| Compound | Symmetry | Method | Minimum pair distance r_min around Hg sites [angstrom] |
|---|---|---|---|
| ordered Hg0.5Zn0.5Te | Pm, monoclinic | GGA-PBEsol | 2.730 |